Calculated properties

formula, case, theory, net Hirshfeld charge on the Sb atom [e], min. signed Hirshfeld charge on one Cl atom [e], maximum Hirshfeld atomic charge q_max(Cl) [e], q_Hirshfeld(C5H5N) [e], Hirshfeld spin population ρ_spin(Sb), min. Hirshfeld spin on one Cl atom
gaseous SbCl3(py)⁺, "doublet, cation of: trichloro(pyridine)antimony", ωB97X-D3(BJ), 0.65, -0.07, -0.04, 0.54, 0.33, 0.07